DFT results

Hf1 S4 V1 (P-6m2), FM spin arrangement | DFT-r2SCAN | N(E) within ~0.4 eV of E_F: 0.197 states/eV per atom | spin polarization around the Fermi energy: 19.30 % | largest on-site spin moment: 1.080 μB
Zr3TiN4 (R-3m) | DFT (LDA) | heat of formation: -2.38 eV/atom
Ag1 Cr2 Te4 (Fd-3m) | DFT-PBE | N(E) within ~0.4 eV of E_F: 0.322 states/eV per atom | spin polarization around the Fermi energy: 37.43 % | largest on-site spin moment: 2.716 μB
Mo1 Se2 Te2 Ti1 (Pm) | PBE+D3(BJ) | volume per atom: 22.4 Å^3/atom
Mn1 O5 Si2 (C2/c), FM spin arrangement | PBEsol+U | net magnetization: 0.62 Bohr magnetons per atom
In8 La2 Ni1 (P4/mmm) | DFT-PBE | unit-cell edge length a: 4.725 Å | c-axis lattice parameter: 12.50 Å
Al1 Ga1 (Cm) | SevenNet-0 (machine-learned potential) | volume per atom: 17.4 Å^3/atom
AgCu2Co2 (R3m) | PET-OMat-S (machine-learned potential) | bulk elastic modulus: 142 GPa
cotunnite-type tin(II) chloride (Pnma), +4.5% isotropic strain within the (100) plane | rev-vdW-DF2 | direction-averaged hole mass m_h (harmonic mean): 1.126 mₑ | energy relative to the unstrained structure: 10.37 meV atom⁻¹ | ⟨σ_∥⟩ (tension positive): 1.481 GPa
Mo3 Se8 W1 (Pmm2), -1.5% isotropic strain within the (010) plane | PBE0 | calculated min. direct gap: 2.214 eV
Ge1 Si2 (P3m1) | GFN1-xTB (tight binding) | elastic stiffness c44: 37.43 GPa
Ga2AlN3 (Cm), +4.5% biaxial strain in the (100) plane | DFT-PBEsol | CBM effective mass: 0.19 mₑ